With DFT-r2SCAN, we obtain for the neutral hafnium vacancy in HfRu2In in P4/mmm, #123 (cell size N_atoms = 32) a mean outward NN displacement Δr around the defect of 0.008 angstrom and a largest displacement of a host atom of 0.068 angstrom. With DFT-r2SCAN, we obtain for the neutral germanium vacancy in SrCa2In2Ge in Cmcm, #63 (cell size N_atoms = 36) a mean outward NN displacement Δr around the defect of 0.093 angstrom and a largest displacement of a host atom of 0.184 angstrom. With DFT-r2SCAN, we obtain for the neutral aluminum vacancy (site 1 of 2) in Ba2RuAlO6 in R-3m, #166 (cell size N_atoms = 40) (remark: not the ground state) a mean outward NN displacement Δr around the defect of 0.156 angstrom and a largest displacement of a host atom of 0.164 angstrom. Calculations on neutral magnesium on the scandium site (site 1 of 2) in Mg3Sc2SiO8 in Cm, #8 (cell size N_atoms = 28) with DFT-HSE06 yield a mean outward NN displacement Δr around the defect of 0.053 angstrom and a largest displacement of a host atom of 0.332 angstrom. Calculations on the neutral yttrium vacancy (site 2 of 2) in Y2ScInN4 in C2/m, #12 (cell size N_atoms = 32) with DFT-r2SCAN yield a mean outward NN displacement Δr around the defect of 0.154 angstrom and a largest displacement of a host atom of 0.210 angstrom. With DFT-r2SCAN, we obtain for neutral tellurium on the sulfur site (site 2 of 3) in Cd2Hg2S3Te in Pm, #6 (cell size N_atoms = 32) a mean outward NN displacement Δr around the defect of 0.216 angstrom and a largest displacement of a host atom of 0.251 angstrom. With DFT-r2SCAN, we obtain for neutral arsenic on the tin site in K2PbSnAs2 in P3m1, #156 (cell size N_atoms = 24) a mean outward NN displacement Δr around the defect of -0.057 angstrom and a largest displacement of a host atom of 0.084 angstrom. With DFT-r2SCAN, we obtain for a neutral Pd vacancy in Mg3Pd4Al in I4/mmm (32-atom cell) a mean outward NN displacement Δr around the defect of -0.013 angstrom and a largest displacement of a host atom of 0.100 angstrom. With DFT-r2SCAN, we obtain for neutral germanium on the phosphorus site in NaGeP in P3m1, #156 (cell size N_atoms = 72) a mean outward NN displacement Δr around the defect of 0.125 angstrom and a largest displacement of a host atom of 0.139 angstrom. Calculations on neutral tantalum on the gallium site (site 1 of 2) in TaRh5Ga4 in P4/mmm, #123 (cell size N_atoms = 40) with DFT-r2SCAN yield a mean outward NN displacement Δr around the defect of 0.035 angstrom and a largest displacement of a host atom of 0.096 angstrom. Calculations on neutral sulfur on the tin site (next to 2 Se and 4 Te) in Sn2SSeTe2 in C2/m, #12 (cell size N_atoms = 36) with DFT-r2SCAN yield a mean outward NN displacement Δr around the defect of -0.121 angstrom and a largest displacement of a host atom of 0.190 angstrom. With DFT-r2SCAN, we obtain for neutral ytterbium on the zinc site (site 1 of 3) in YbZn11 in I4_1/amd, #141 (cell size N_atoms = 24) a mean outward NN displacement Δr around the defect of 0.069 angstrom and a largest displacement of a host atom of 0.096 angstrom. Calculations on the neutral magnesium vacancy (next to 4 Mg and 4 Pt) in Mg5Pt2 in P-1, #2 (cell size N_atoms = 28) with DFT-r2SCAN yield a mean outward NN displacement Δr around the defect of -0.132 angstrom and a largest displacement of a host atom of 0.533 angstrom. Calculations on the neutral sulfur vacancy in LiAg2SbS4 in I-4, #82 (cell size N_atoms = 32) with DFT-r2SCAN yield a mean outward NN displacement Δr around the defect of 0.321 angstrom and a largest displacement of a host atom of 0.776 angstrom. Calculations on the neutral manganese vacancy in MnPt2Cu5 in Pbam, #55 (cell size N_atoms = 32) with DFT-r2SCAN yield a mean outward NN displacement Δr around the defect of -0.043 angstrom and a largest displacement of a host atom of 0.079 angstrom. Calculations on the neutral tellurium vacancy (site 4 of 4) in Mo2VReTe8 in Imm2, #44 (cell size N_atoms = 24) with r2SCAN+rVV10 (remark: doubtful: the cell, or its vacuum, may be too small for this result) yield a mean outward NN displacement Δr around the defect of 0.502 angstrom and a largest displacement of a host atom of 1.656 angstrom.